β-Si$_3$N$_4$(0001) with mixed OH/NH termination (6.0 and 6.0 groups per nm², respectively), reaction O-H* + Ru(tmm)(CO)3 → O-Ru(CO)3(tmm·H)* (Ru(tmm)(CO)3 = tricarbonyl(trimethylenemethane)ruthenium) at a full inhibitor layer of bis(dimethylamino)dimethylsilane (bound by SiMe2(NMe2)2 + H* → SiC4H12N* + C2H7N; 2.0 per nm²), 10 Pa gas pressure, 1.50 nm² cell | transition-state theory on HSE06-D3(BJ)//r²SCAN+rVV10 (remark: not checked against measurements; a structure isn't fully relaxed; from a constrained structure, not a true saddle; the slab has a lower form; with estimated vibrations) | log10 k$_{fwd}$ (k$_{fwd}$ in s⁻¹, adsorbed reactant) at 250 °C -27.3
OsSi (No. 221), C interstitial defect | DFT-r2SCAN (remark: not checked against measurements) | formation energy relative to the most stable C site in the extreme Os-rich limit, where a native defect has zero formation energy 1.34 eV | formation energy relative to the most stable C site in the extreme Si-rich limit, where a native defect has zero formation energy 1.24 eV | E$_f$ − E$_f$,min for C sites at mid-range chemical potentials 0.54 eV
aqueous conversion of [Bi(HO2)2(H2O2)(OH)] (distorted seesaw, singlet, ligand bound by 2 O and 1 OH, protonated at O ×3 and coordinated O) to [Bi(HO2)3(H2O)2] (square pyramidal, singlet, ligand bound by 3 O, protonated at O ×3), balanced by liquid water; ligand, in any protonation state: peroxide | LC-ωPBE-D3(BJ)/SMD//B3LYP-D4 with no outer waters (remark: not checked against measurements) | standard Gibbs energy change at 25 °C 22.7 kJ/mol
unmodified molybdenum (110), ordered monolayer of the alkyne C14H26 (R-C≡CH → RCC* + ½ H2, R = dodecyl) | rev-vdW-DF2 (remark: not checked against measurements; a small difference, which magnifies errors) | ΔE$_{rxn}$ per additional molecule for a coverage change from 3.58 to 4.09 nm⁻² (exothermic if negative) -3.7 eV | ΔE$_{rxn}$ per additional molecule for a coverage change from 4.09 to 4.77 nm⁻² (exothermic if negative) -4.2 eV
monoclinic HfO$_2$, F interstitial defect adjacent to F incorporated on the O sublattice, lowest formation energy configuration for each q | DFT-HSE06 (remark: the supercell may bias an open shell's anisotropy; not checked against measurements) | strain derivative of the defect formation energy, dE_f/dε, for biaxial tension in the (001) plane, q = -1, E$_F$ at the VBM -48 meV/% | strain derivative of the defect formation energy under uniaxial tension along [100], charge state -1, Fermi level at the VBM -31 meV/%
encounter complex of RhCl(CO) and HCl en route to the oxidative-addition product RhHCl$_2$(CO) in the gas phase, multiplicity = 3 | ωB97M-V//ωB97X-D3(BJ) (remark: not checked against measurements) | 298 K enthalpy referenced to the isolated reactants -43.8 kJ/mol
tricarbonyl(1,3-cyclohexadiene)ruthenium adsorbed on amorphous SiO2 with 4.1 Si-CH3 per nm², molecular adsorbate, areal density 0.69 nm⁻² | rev-vdW-DF2//r²SCAN+rVV10 (remark: not checked against measurements; one small patch, and a learned potential made the glass) | ΔE$_{ads}$ (negative means binding) -0.53 eV
amorphous Al$_2$O$_3$ film surface with an areal OH density of 7.2/nm², reaction O-H* + Ru(EtCp)(NC4H4) → O-Ru(EtCp)* + pyrrole (Ru(EtCp)(NC4H4) = (ethylcyclopentadienyl)(pyrrolyl)ruthenium), 10 Pa gas pressure, 1.11 nm² cell | transition-state theory on r²SCAN+rVV10 (remark: this method missed its lab check on sticking probabilities; a lower path may exist; one patch of a glass that a learned potential made; the slab has a lower form) | Arrhenius activation energy of the reaction from the adsorbed state at 250 °C 1.82 eV | log₁₀ of the Arrhenius prefactor for the surface reaction starting from the adsorbed state, in s⁻¹, at 250 °C 13.8 | log10 k$_{fwd}$ (k$_{fwd}$ in s⁻¹, adsorbed reactant) at 250 °C -3.7 | log10(k_−1/s⁻¹) for the reverse step at 250 °C 9.8 | log10 of the reaction probability at 250 °C -4.9